{"formula": "trigonal Ca2Bi2Mg2O9 (calcium bismuth magnesium oxide)", "sg": "P-3c1", "xc": "hybrid DFT (HSE06)", "calculated least direct gap [eV]": 3.31}
{"formula": "orthorhombic K2VO3 (potassium vanadium oxide)", "sg": "Cmce", "xc": "hybrid DFT (HSE06)", "calculated least direct gap [eV]": 2.80}
{"formula": "orthorhombic Cs2NaAlAs2 (cesium sodium aluminum arsenide)", "sg": "Ibam", "xc": "hybrid DFT (HSE06)", "calculated least direct gap [eV]": 2.29, "calculated band gap with spin-orbit coupling [eV]": 2.07}
{"formula": "monoclinic Li3GdI6 (lithium gadolinium iodide)", "sg": "C2/m", "xc": "hybrid DFT (HSE06)", "calculated least direct gap [eV]": 3.89}
{"formula": "monoclinic sodium zinc orthosilicate (Na2ZnSiO4)", "sg": "Pc", "xc": "hybrid DFT (HSE06)", "calculated least direct gap [eV]": 5.31}
{"formula": "tetragonal BeAu2O4 (beryllium gold oxide)", "sg": "I4_1/amd", "xc": "hybrid DFT (HSE06)", "calculated least direct gap [eV]": 3.29, "calculated band gap with spin-orbit coupling [eV]": 2.92}
{"formula": "monoclinic Na8GdGa6Ge5O24(CH4)(BH4)", "sg": "P2", "xc": "hybrid DFT (HSE06)", "calculated least direct gap [eV]": 4.48}
{"formula": "triclinic La3MnW5ReO24", "sg": "P1", "xc": "hybrid DFT (HSE06)", "calculated least direct gap [eV]": 3.48}